Simulation summary

- β1-PdZn, (211) surface: DFT-r2SCAN work function Φ 4.39 eV
- HfTeO5 [C2/c]: G0W0 with spin-orbit coupling theoretical band gap E_g 4.58 eV